Formula & Symmetry & Method & Remark & Highest Γ-point phonon frequency [cm⁻¹] \\
\hline
SnSiO4 & P63 & PBE & without LO-TO splitting & 1106 \\